Compound; Symmetry; Case; Functional; Binding energy below the valence band edge [eV]; ΔBE [eV]; ΔBE (initial-state contribution) [eV]; Screening correction to the initial-state core-level shift [eV]
In3GaP4; P-43m; Ga 2p core level, reference: gallium, in space group 64; DFT (r2SCAN); 1116.53; 0.13; -0.55; 0.68